formula	functional	remark	reaction threshold energy from thermochemistry at 0 K [eV]
gas-phase dissociative electron attachment e⁻ + RuCp(CO) → Ru(CO) + Cp⁻	r2SCAN-D4//ωB97X-D3(BJ)	not checked against measurements	1.81
gas-phase dissociative ionization e⁻ + Hf(NMe2)2(OMe) → Hf(NMe2)2 + OCH3⁺ (rearranged) + 2 e⁻	ωB97M-V//ωB97X-D3(BJ)	not checked against measurements	12.00
dipolar dissociation (DD) channel e⁻ + IrOCl4 → Cl⁻ + [IrOCl3]⁺ + e⁻ (gas phase)	ωB97M-V//ωB97X-D3(BJ)	not checked against measurements	7.84
ZrF(OH)2⁻ formation through loss of neutral OH in DEA to gaseous ZrF(OH)3	PBE0-D3(BJ)//ωB97X-D3(BJ)	not checked against measurements	4.87